DFT results

The recoil ejection of Br from the surface of β-Si3N4(0001) with 6.0 NH2 and 6.0 NH per nm², then modified (NH2 replaced by Br: 0.7 per nm²) (kick along the outward normal to the Br atom, which has 1 Br-Si bond to the surface and lies 0.28 Å below the highest atom, 1.50 nm² cell at 0 K) was studied in r2SCAN molecular dynamics (remark: not checked against measurements; it probably comes clear as an ion, and the cost of making it neutral is counted), where its estimated outward kinetic energy E$_k$ retained by the bromine atom after ejection by a recoil of 6.064 eV equals 0.25 eV.

Within RPBE//r2SCAN+rVV10, the reaction Co* + CF3COOH(g) → Co(CF3COO)* + H* (on O) at a top Co atom (originally bonded to 5 O) on bare CoO(100) surface (cell area 1.42 nm²) (remark: not checked against measurements) is found to have a reaction energy of the ligand uptake step of -0.27 eV.

Within PBEsol on r2SCAN geometries, slip by 1/2[1-10] on (111) in HfC [Fm-3m] (remark: not checked against measurements) is found to have an unstable stacking fault energy γ$_{usf}$ with relaxation only normal to the slip plane of 3754 mJ/m².

An O atom (bonded to 2 In and 2 Zn; 3.96 Å from the defect) at an O vacancy with two H 4.1 and 4.2 Å away (charge 0; as two H on metals; the missing O was bonded to 4 In; the metals nearest to the vacant site are In at 2.3 Å, In at 2.6 Å, In at 2.6 Å, In at 2.8 Å and Zn at 3.0 Å) in amorphous In-Zn-O with In:Zn = 1:2 was studied in HSE06 on r2SCAN geometries (remark: such values missed their lab check; a learned potential made the glass), where its ¹⁷O NMR quadrupolar coupling parameter C_Q equals -2.49 MHz.